Calculated properties

Crystal; Space group; Case; Method; Result
Ru2Al3; I4/mmm; Au migration by the vacancy mechanism, on Ru's site, paired with a vacancy of Ru; r2SCAN; "Bader atomic charge of gold in the transition-state configuration -2.28 e; local magnetic moment on Au in the transition state 0 μB; relaxation volume at the saddle point 8.1 Å3; nearest gold-aluminum distance at the transition state 2.59 angstrom; nearest gold-ruthenium distance at the transition state 2.97 angstrom"
NbAl3; I4/mmm; Au migration by the vacancy mechanism, on Al's site, paired with a vacancy of Al; r2SCAN; "Q_Bader(Au), lowest-energy state -2.38 e; m_Au, lowest-energy state 0 μB; relaxation volume in the lowest-energy state 0.7 Å3; shortest Au–Al interatomic distance in the most stable configuration 2.68 angstrom; shortest Au–Nb interatomic distance in the most stable configuration 2.94 angstrom"
Ta4N3; I4/mmm; interstitial gold atom (Au_{i}), vacancy-ordered B1 superstructure; r2SCAN; "QTAIM atomic charge q(Au) -1.26 e; magnetic moment on the Au atom 0 μB; defect relaxation volume 18.9 Å3; d_min(Au-Ta) 2.44 angstrom; d_min(Au-N) 3.07 angstrom"